First-principles data

HgBeSe2 (I-42d, no. 122), (110) surface plane; DFT-r2SCAN; surface energy per unit area 0.33 J/m^2
Ni4Pd2In2N (P4/mmm, no. 123), neutral nitrogen vacancy; DFT-r2SCAN; ΔM_tot per vacancy 0.00 Bohr magnetons